First-principles data

monoclinic TaU2S6 (P2_1/c) was studied in r2SCAN shifted to the HSE06 gap, where its long-wavelength index of refraction equals 4.12, its ion-clamped dielectric constant equals 17.0, its optical constant n at 589 nm equals 3.05, its static electronic birefringence equals 1.499, its Δn at 589 nm equals 0.099 and its E_onset (direct absorption, α = 1/μm) equals 0.74 eV.
tetragonal Au5MgCa (I-4m2) was studied in DFT (r2SCAN), where its N(E_F) equals 0.32 per eV per atom.
Within DFT (r2SCAN), orthorhombic Al8RhCo2 (Immm) is found to have a reflectance at a wavelength of 450 nm of 51 %, a reflectance at a wavelength of 550 nm of 48 %, a reflectance at a wavelength of 633 nm of 47 % and a reflectance at a wavelength of 650 nm of 47 %.
Within DFT (r2SCAN), tetragonal IrRhBaP2 (I-4m2) is found to have a shortest Ir–P bond length of 2.35 Å, a shortest Rh–P bond length of 2.35 Å and a shortest Ba–P bond length of 3.38 Å.
hexagonal Ga6Cu3Y2 (P-62m) was studied in DFT (r2SCAN), where its interband part of Im ε(ω) at a photon energy of 0.5 eV equals 79, its interband part of Im ε(ω) at a photon energy of 0.75 eV equals 59, its interband part of Im ε(ω) at a photon energy of 1 eV equals 37, its interband part of Im ε(ω) at a photon energy of 1.25 eV equals 20, its interband part of Im ε(ω) at a photon energy of 1.5 eV equals 19 and its interband part of Im ε(ω) at a photon energy of 2 eV equals 19.
SrIrGe2 (Cmcm) was studied in DFT (r2SCAN), where its N(E_F) equals 0.40 per eV per atom.
Within r2SCAN+rVV10, hexagonal AuAgBa2As2 (P-6m2) is found to have an interband part of Im ε(ω) at a photon energy of 0.5 eV of 7.0, an interband part of Im ε(ω) at a photon energy of 0.75 eV of 6.8, an interband part of Im ε(ω) at a photon energy of 1 eV of 5.2, an interband part of Im ε(ω) at a photon energy of 1.25 eV of 4.5, an interband part of Im ε(ω) at a photon energy of 1.5 eV of 6.4 and an interband part of Im ε(ω) at a photon energy of 2 eV of 11.
Within r2SCAN+U, Ba4Mn3ThO12 (R-3m) is found to have a Ba 5p electron count per atom (filled states) of 5.9, a VBM-referenced center of mass of the occupied Ba 5p partial DOS of -10.80 eV, a Mn 3d electron count per atom (filled states) of 4.8, a VBM-referenced center of mass of the occupied Mn 3d partial DOS of -3.46 eV, a Th 6d electron count per atom (filled states) of 1.6 and a VBM-referenced center of mass of the occupied Th 6d partial DOS of -2.73 eV.